Simulation summary

r2SCAN gives Ti₆IrTe₂ [P-62m, #189] a permittivity at 633 nm (ε1) of -2.6 and a permittivity at 633 nm (ε2) of 24.
r2SCAN predicts that HfNiPdIn [F-43m] has a calculated band gap with spin-orbit coupling of 0.00 eV.
r2SCAN gives Cs₂TiSnO₄ [Pmmn, #59] an energy of formation of -2.26 eV per atom.
HSE06 gives In2TaBr8 [P-1] a calculated least direct gap of 1.20 eV.
r2SCAN+rVV10 gives CsLi₂BiI₆ [R-3, #148] an electron density of states mass of 4.2 m_e, an effective density of conduction states at 300 K of 2.2e+20 per cm³, a distance to the next conduction band of 0.01 eV, a hole mass of 2.3 m_e, a hole density of states mass of 7.9 m_e and an effective density of valence states at 300 K of 5.6e+20 per cm³.
r2SCAN gives Sr₂Ir₃PdSn₄ [P-4m2, #115] a unscreened plasma energy of free electrons of 3.68 eV, a least unscreened plasma energy over polarisations of 2.15 eV, a lowest plasmon of 12.63 eV, a plasmonic quality −ε1/ε2 at 633 nm of 0.56, a sunlight absorbed by an opaque piece of 37 % and a daylight through a 10 nm film of 38 %.
r2SCAN+rVV10 gives K₃Tl₃CaBr₈ [R-3m, #166] a mean Bader basin volume (K) of 21.9 Å³, a mean Bader basin volume (Tl) of 33.3 Å³, a mean Bader basin volume (Ca) of 13.9 Å³ and a mean Bader basin volume (Br) of 42.4 Å³.
r2SCAN gives Ca₃Rh₇Ga₂ [R-3m, #166] an elastic constant (C11) of 225 GPa, an elastic constant (C12) of 97.6 GPa, an elastic constant (C13) of 87.6 GPa, an elastic constant (C33) of 264 GPa, an elastic constant (C44) of 50.7 GPa and an elastic constant (C14) of 9.1 GPa.
r2SCAN gives AgZn₃Al₃ [P6₃/m, #176] an electrons per atom (filled shells, Ag 4d) of 9.8, a band centre from the Fermi level (filled shells, Ag 4d) of -5.90 eV, an electrons per atom (filled shells, Zn 3d) of 10, a band centre from the Fermi level (filled shells, Zn 3d) of -8.05 eV, an electrons per atom (filled shells, Al 3p) of 2.6 and a band centre from the Fermi level (filled shells, Al 3p) of -4.60 eV.
r2SCAN+U gives Sr₂CuRh₃O₈ [Cm, #8] a mean Bader basin volume (Sr) of 18.1 Å³, a mean Bader basin volume (Cu) of 13.2 Å³, a mean Bader basin volume (Rh) of 12.1 Å³ and a mean Bader basin volume (O) of 13.1 Å³.
r2SCAN+rVV10 predicts that Rb₂PbSeS [P2₁/m, #11] has an energy of formation of -1.04 eV per atom.
r2SCAN gives Zr₃Mo [Imm2, #44] a nearest neighbours (Zr–Mo) of 2.75 Å.
r2SCAN gives Cu₂GaBSe₄ [I-4, #82] an electron mass (in the ab plane) of 0.15 m_e and an electron mass (along c) of 0.15 m_e.
r2SCAN predicts that YCu2Si2 [I4/mmm] has a field gradient Vzz (Y) of 1.40 ×10²¹ V/m², a field gradient's asymmetry (Y) of 0.00, a field gradient Vzz (Cu) of -1.39 ×10²¹ V/m², a field gradient's asymmetry (Cu) of 0.00, a quadrupole coupling size (Cu) of 7.37 MHz and a highest NQR line (Cu) of 3.69 MHz.
r2SCAN predicts that LaPtZnGe₂ [I-4m2, #119] has a unscreened plasma energy of free electrons of 4.17 eV, a least unscreened plasma energy over polarisations of 3.67 eV, a lowest plasmon of 15.07 eV, an interband onset of 0.34 eV, a sunlight absorbed by an opaque piece of 46 % and a daylight through a 10 nm film of 25 %.
r2SCAN+rVV10 gives arsenic(III) selenide (As₂Se₃) [P-3m1, #164] a bulk over shear modulus of 1.78, a longitudinal sound speed of 3.57 km/s, a transverse sound speed of 2.02 km/s, a mean sound speed of 2.25 km/s, a Debye temperature of 234 K and a minimum lattice thermal conductivity of 0.52 W/(m K). In experiments on As2Se3 (amorphous), the longitudinal speed of sound is 2.23 km/s (290 K), the transverse speed of sound is 1.29 km/s (290 K) and the Debye temperature is 350 K (calorimetric, glass, from Cp-T curves up to Tg, ±50 K, heat capacity curves).
r2SCAN gives Ti5NbRu6 [Immm] an interband ε2 (3 eV) of 29 and an interband ε2 (5 eV) of 15.
r2SCAN predicts that Mg₄NiGa [C2/c, #15] has a colour CIELAB (L*) of 87, a colour CIELAB (a*) of 1, a colour CIELAB (b*) of -1 and a colour CIELAB (C*) of 1.
r2SCAN predicts that Mn₂CrAl [P4/mmm, #123] has a mean Bader basin volume (Mn) of 15.1 Å³, a mean Bader basin volume (Cr) of 13.5 Å³ and a mean Bader basin volume (Al) of 13.5 Å³.
r2SCAN+rVV10 gives SrRhGe [P4/nmm] a plasma frequency of 3.46 eV, a rms Fermi velocity of 4.98 ×10⁵ m/s, a resistivity times mean free path of 20.8 ×10⁻¹⁶ Ω m², a lowest plasma frequency of 3.19 eV, a highest plasma frequency of 3.96 eV and a resistivity times mean free path along best axis of 16.4 ×10⁻¹⁶ Ω m².
r2SCAN gives UIrGe₂ [Immm, #71] a largest spin moment within a sphere of 2.44 μB.
r2SCAN gives SrAg₂Si₂ [I4/mmm, #139] a unscreened plasma energy of free electrons of 5.35 eV, a least unscreened plasma energy over polarisations of 5.00 eV, a lowest plasmon of 14.23 eV, a sunlight absorbed by an opaque piece of 48 %, a daylight through a 10 nm film of 43 % and a width of hyperbolic range of 0.00 eV.
r2SCAN predicts that CaYSe2F [P4/nmm] has an electrons per atom (filled shells, Y 4d) of 1.6, a band centre from the valence band top (filled shells, Y 4d) of -2.70 eV, an electrons per atom (filled shells, Se 4p) of 4.9, a band centre from the valence band top (filled shells, Se 4p) of -2.08 eV, an electrons per atom (filled shells, F 2p) of 5.8 and a band centre from the valence band top (filled shells, F 2p) of -4.90 eV.
r2SCAN+rVV10 predicts that TaWS₄ [Pm, #6] has an elastic constant (C11) of 234 GPa, an elastic constant (C12) of 60.5 GPa, an elastic constant (C13) of 8.6 GPa, an elastic constant (C22) of 236 GPa, an elastic constant (C23) of 8.4 GPa and an elastic constant (C33) of 52.9 GPa.
r2SCAN+U predicts that CaMnP₄O₁₂ [C2/c, #15] has a gap slope with pressure of -92.2 meV/GPa, a calculated gap slope with log volume of 4.45 eV, a log moment slope with log volume of 0.02 and a hydrostatic bulk modulus of 48.2 GPa.
r2SCAN+rVV10 predicts that Y₄Sb₃Te [Pmmm, #47] has a reflectance (450 nm) of 37 %, a reflectance (550 nm) of 37 %, a reflectance (633 nm) of 34 % and a reflectance (650 nm) of 33 %.
r2SCAN+U+rVV10 shifted to the HSE06 gap predicts that CoMn₅O₁₂ [C2/m, #12] has a refractive index at 589 nm (perpendicular to the ab plane) of 2.33, a refractive index at 589 nm (along a) of 2.98 and a refractive index at 589 nm (along b) of 2.98.
r2SCAN+U shifted to the HSE06 gap gives Li₄MnPtO₆ [C2, #5] an onset of direct absorption at 1 per μm of 3.35 eV, a calculated onset above band gap of 0.24 eV, an onset of direct absorption at 10 per μm of 3.64 eV, a direct absorption at 589 nm of 0.00 per μm and an efficiency of an ideal solar cell 0.5 μm thick by direct absorption of 1.9 %.
r2SCAN predicts that Pd4Al3Ge [R3] has an electrons per atom (filled shells, Pd 4d) of 9.3, a band centre from the Fermi level (filled shells, Pd 4d) of -4.31 eV, an electrons per atom (filled shells, Al 3p) of 2.1, a band centre from the Fermi level (filled shells, Al 3p) of -4.52 eV, an electrons per atom (filled shells, Ge 4s) of 1.4 and a band centre from the Fermi level (filled shells, Ge 4s) of -9.57 eV.
r2SCAN predicts that La₃InCrS₇ [P1, #1] has an electron mass (at 7° from [111]) of 5.0 m_e, an electron mass (at 3° from [01−1]) of 9.1 m_e and an electron mass (at 20° from [1−1−1]) of 15 m_e.
r2SCAN gives TiNiP [Pnma, #62] an interband ε2 (3 eV) of 17 and an interband ε2 (5 eV) of 8.3.
r2SCAN predicts that SrLaFeO₄ [I4mm, #107] has a Neel temperature of 378 K, a mean field temperature of 857 K, a Curie Weiss temperature of -782 K, a magnon bandwidth of 98 meV and a fastest magnon speed of 41 km/s. Experiment gives SrLaFeO4 (K2NiF4 type, I4/mmm) a Néel temperature of 380 K.